Calculated properties

O at an interstitial site (Oᵢ) in TaB₂ (P6/mmm, No. 191) (P_H₂O = P_H₂ = 1 bar, solid solution only, compounds not considered) was studied in RPBE on rescaled r2SCAN geometries (remark: not checked against measurements; the real crystal is probably full of vacancies, unlike this ideal one), where its log10 of the solubility in O atoms per host atom (100 °C) equals -57.7, its log10 of the solubility in O atoms per host atom (400 °C) equals -33.0 and its log10 of the solubility in O atoms per host atom (800 °C) equals -21.4. Interstitial O in ZrB2 (P6/mmm) (under 1 bar of O2, if no compound forms) was studied in PBEsol on rescaled r2SCAN geometries (remark: not checked against measurements), where its log10 of the solubility in O atoms per host atom (100 °C) equals -23.8, its log10 of the solubility in O atoms per host atom (400 °C) equals -15.3 and its log10 of the solubility in O atoms per host atom (800 °C) equals -11.3. Within RPBE on rescaled r2SCAN geometries, O at an interstitial site (Oᵢ) in Nb₄N₃ (I4/mmm, No. 139) (host N forced off its site and replaced there by O, exposed to 1 bar H₂O + 1 bar H₂, compound formation suppressed) (remark: not checked against measurements; the lowest interstitial has a host atom off its site, which may take a high barrier to reach; in the undisturbed crystal it would dissolve less, bind to vacancies more strongly and perhaps move faster) is found to have a log10 of the solubility in O atoms per host atom (100 °C) of -4.5, a log10 of the solubility in O atoms per host atom (400 °C) of -3.3 and a log10 of the solubility in O atoms per host atom (800 °C) of -2.6. O at an interstitial site (Oᵢ) in TiTaN₂ (I4₁/amd, No. 141) (at 1 bar O₂, assuming no compound formation) was studied in PBEsol on rescaled r2SCAN geometries (remark: not checked against measurements; the real crystal is probably full of vacancies, unlike this ideal one), where its log10 of the solubility in O atoms per host atom (100 °C) equals -24.4, its log10 of the solubility in O atoms per host atom (400 °C) equals -15.8 and its log10 of the solubility in O atoms per host atom (800 °C) equals -11.8.